With r2SCAN meta-GGA, we obtain for a Hf(Zr) center (next to 3 N) in Zr3CN (R3m) (1 in every 21 substituted) a near-Fermi-level density of states (DOS, window half-width ≈ 0.4 eV) of 0.504 states/eV per atom.
With DFT (PBEsol), we obtain for a neutral Sn vacancy (site 2 of 2) in a sheet of NbSn3S8 (36-atom cell) a near-Fermi-level density of states (DOS, window half-width ≈ 0.4 eV) of 0.285 states/eV per atom.
With r2SCAN+SOC, we obtain for a neutral Vac(Si) center in LaNi4Si (Cmmm) (supercell of 36 atoms) a near-Fermi-level density of states (DOS, window half-width ≈ 0.4 eV) of 0.587 states/eV per atom.
With HSE06 hybrid DFT, we obtain for a neutral Hf(Pt) center (site 1 of 5) in MgHfPt14 (P4/mmm) (supercell of 32 atoms) a near-Fermi-level density of states (DOS, window half-width ≈ 0.4 eV) of 0.721 states/eV per atom.
Calculations on SnGe13 (P1) with GFN1-xTB (tight binding) yield a near-Fermi-level density of states (DOS, window half-width ≈ 0.4 eV) of 0.071 states/eV per atom.
Calculations on a Ta(Zr) center (site 3 of 4) in HfZr4C2N3 (I4mm) (1 in every 20 substituted) with DFT (PBEsol) yield a near-Fermi-level density of states (DOS, window half-width ≈ 0.4 eV) of 0.272 states/eV per atom.
With r2SCAN meta-GGA, we obtain for Mg2Hf2SbAs (Cmcm) a near-Fermi-level density of states (DOS, window half-width ≈ 0.4 eV) of 0.403 states/eV per atom, a G_Hill of 44.14 GPa, a Young's modulus (Voigt–Reuss–Hill average) of 111.8 GPa, an alloy formation enthalpy from the I4/mmm parent compounds MgHfSb and MgHfAs of 20.56 meV per atom, an isotropic Poisson ratio (VRH) of 0.267 and a polycrystalline longitudinal sound velocity of 4.236 km s⁻¹.
Calculations on a neutral Vac(Si) center in Pd8Si2P (P-1) (supercell of 33 atoms) with r2SCAN+SOC yield a near-Fermi-level density of states (DOS, window half-width ≈ 0.4 eV) of 0.370 states/eV per atom.
Calculations on a Si(C) center (site 5 of 5) in TaNb9C5 (P3m1) (6.67% Si substitution) with r2SCAN meta-GGA yield a near-Fermi-level density of states (DOS, window half-width ≈ 0.4 eV) of 0.426 states/eV per atom.
Calculations on a neutral O(i) center in Co2HfCSi (Cmcm) (supercell of 30 atoms) with PBEsol+U yield a near-Fermi-level density of states (DOS, window half-width ≈ 0.4 eV) of 0.635 states/eV per atom.
Calculations on D022 NbAl3 (I4/mmm) with MN15-L yield a near-Fermi-level density of states (DOS, window half-width ≈ 0.4 eV) of 0.157 states/eV per atom.
Calculations on Al4Ti3C6 (R-3m) with DFT (PBEsol) yield a near-Fermi-level density of states (DOS, window half-width ≈ 0.4 eV) of 0.174 states/eV per atom, a G_Hill of 128.3 GPa, a Young's modulus (Voigt–Reuss–Hill average) of 318.7 GPa, a single-crystal elastic constant C11 of 391.7 GPa, a single-crystal elastic constant C12 of 158.0 GPa and a single-crystal elastic constant C13 of 94.55 GPa.